Simulation summary

According to LDA, Ge1 Sn1 Te1 (P21/m, #11) (remark: doubtful: it includes the strain energy of another functional's geometry) has an enthalpy of mixing ΔH_mix from the Cmcm end members Sn2Te and Ge2Te of 56.08 meV atom⁻¹.